formula & symmetry & functional & result \\
\hline
Cs$_3$O$_9$Pu$_2$Sr & No. 8 & r2SCAN+U & electrons per atom (filled shells, O 2p) 4.7; band centre from the valence band top (filled shells, O 2p) -2.33 eV \\
La2Pt3 & Immm & r2SCAN meta-GGA & states at the Fermi level per eV per atom of its element (La 5d) 0.64; states at the Fermi level per eV per atom of its element (La 4f) 0.069; states at the Fermi level per eV per atom of its element (Pt 5d) 0.19 \\
MnSiO3 & I41/a & HSE06 hybrid DFT & sizes of the largest moments within atomic spheres (Mn) 4.33 μB \\
K4BaV2S8 & Ibam & r2SCAN+rVV10 & shear modulus 13.0 GPa; Young's modulus 33.4 GPa; Poisson ratio 0.28; density 2.70 g/cm³; hydrostatic bulk modulus 25.3 GPa; universal anisotropy index 0.21 \\
C10H12AgN3O6 & P-1 & r2SCAN+rVV10 & mean Bader basin volume (Ag) 21.1 Å³; mean Bader basin volume (C) 9.7 Å³; mean Bader basin volume (O) 16.5 Å³; mean Bader basin volume (N) 10.1 Å³; mean Bader basin volume (H) 4.6 Å³ \\
MgO$_9$V$_4$ & No. 85 & r2SCAN+U shifted to the HSE06 gap & refractive index at long wavelengths 2.02; electronic permittivity 4.10; refractive index at 589 nm 2.07; birefringence at long wavelengths 0.276; birefringence at 589 nm 0.290; Abbe number 30 \\
C$_{10}$H$_{10}$Br$_2$Cl$_4$CoN$_2$ & No. 2 & r2SCAN+rVV10 shifted to the HSE06 gap & refractive index at long wavelengths 1.73; electronic permittivity 3.01; refractive index at 589 nm 1.77; birefringence at long wavelengths 0.126; birefringence at 589 nm 0.137; Abbe number 31 \\
Rb2MgPa2Te6 & C2/m & HSE06 hybrid DFT & computed least direct gap 2.26 eV \\
C8H10N2O2 & P21 & r2SCAN+rVV10 & electron density of states mass 15 m_e; effective density of conduction states at 300 K 1.5e+21 per cm³; distance to the next conduction band 0.00 eV; hole mass 6.1 m_e; hole density of states mass 5.5 m_e; effective density of valence states at 300 K 3.2e+20 per cm³ \\
ClI$_2$Y$_2$ & No. 12 & r2SCAN+rVV10 & computed least direct gap with spin-orbit coupling 0.81 eV \\
Mg$_2$ZnZr & No. 99 & r2SCAN meta-GGA & colour CIELAB (L*) 81; colour CIELAB (a*) -1; colour CIELAB (b*) -3; colour CIELAB (C*) 3 \\
Hf$_2$InZn$_3$ & No. 69 & r2SCAN meta-GGA & mean Bader basin volume (Hf) 16.4 Å³; mean Bader basin volume (Zn) 17.1 Å³; mean Bader basin volume (In) 22.5 Å³ \\